Calculated properties

At the GLLB-SC level, Al2Ca2Se5 in P-3m1 (+1.5% equibiaxial strain in (0001)) shows a computed band gap of 2.30 eV.